SiGe (space group Pmma), +2% (010) biaxial strain / Tersoff (force field) / lowest optical phonon at the zone centre (negative if imaginary) 181.7 cm⁻¹
In3PAsSb (space group P3m1) / PET-OMat-S (machine-learned potential) / lowest optical phonon at the zone centre (negative if imaginary) 30.93 cm⁻¹
cubic BaTiO3 (space group Pm-3m), strained +1.5% in shear between [110] and [001] / rigid-ion Morse (force field) / lowest optical phonon at the zone centre (negative if imaginary) 187.3 cm⁻¹
hcp Mg (space group P63/mmc), at a pressure of 4 GPa / r²SCAN / lowest optical phonon at the zone centre (negative if imaginary) 146.7 cm⁻¹
MgZnO2 (space group R-3m) / GGA-PBEsol / lowest optical phonon at the zone centre (negative if imaginary) 165.1 cm⁻¹ / mean electronic relative permittivity 4.030
Cr2Tl (space group I4/mmm), uniaxial strain ∥ [001]: +0.5% / GGA-PBEsol / lowest optical phonon at the zone centre (negative if imaginary) 123.9 cm⁻¹
BeZnSeTe (space group P3m1), +1.5% (0001) biaxial strain / GGA-PBE / lowest optical phonon at the zone centre (negative if imaginary) 58.63 cm⁻¹
Ba4Se3O (space group Pm-3m) / MACE-MPA-0 (machine-learned potential) / lowest optical phonon at the zone centre (negative if imaginary) -141.5 cm⁻¹
BaSnO3 (space group Pm-3m), with the lattice vectors of SrSnO3 / PET-OMat-S (machine-learned potential) / lowest optical phonon at the zone centre (negative if imaginary) 136.8 cm⁻¹
ZnVAsO6 (space group Cm) / PET-OMat-S (machine-learned potential) / lowest optical phonon at the zone centre (negative if imaginary) 47.20 cm⁻¹
ScSbSeTe2 (space group R3m) / LDA / lowest optical phonon at the zone centre (negative if imaginary) 46.80 cm⁻¹
WIrCoAl (space group P4mm) / GGA-PBEsol / lowest optical phonon at the zone centre (negative if imaginary) 132.3 cm⁻¹